Task: estimate the r²SCAN+D3(BJ) result for ZrSe2 (P63mc).
Answer: volume 26 Å3/atom

Q: What does SevenNet-l3i5 (machine-learned potential) give for Mg2Sc3AlO8 (R-3m)?
A: The bulk modulus is 144 GPa.